Calculated properties

[DD-PBE0 on HSE06 geometries] rutile SnO2, tin–oxygen divacancy (VSn–VO), charge -1, spin 1/2, about C1 symmetry, nucleus: Sn with 6 O at 1.97 to 2.10 Å, 5.04 Å from the atom with the most spin (remark: the isotropic part lacks core polarization): ¹¹⁹Sn isotropic hyperfine parameter = 11.9 MHz, axial component b of the tin-119 hyperfine tensor (A∥ = A_iso + 2b) = -0.86 MHz